{"formula": "He", "sg": "Fm-3m, #225", "xc": "r2SCAN+D3(BJ)", "remark": "doubtful: two programs disagree under rVV10", "electron effective mass m* [m0]": 2.16}